Simulation summary

formula, case, functional, remark, C_Q(¹⁷O) [MHz], electric field gradient asymmetry parameter
non-crystalline InGaZnO4, "O atom (bonded to 1 In, 2 Ga and 1 Zn; 2.72 Å from the defect) at an O vacancy holding one H (charge +1; as H on metal; the missing O was bonded to 2 Ga and 1 Zn; nearest metals Zn at 2.2 Å, Ga at 2.2 Å, Ga at 2.4 Å, Zn at 2.8 Å and Ga at 3.2 Å)", DFT-r2SCAN, such values missed their lab check; a learned potential made the glass, 3.15, 0.32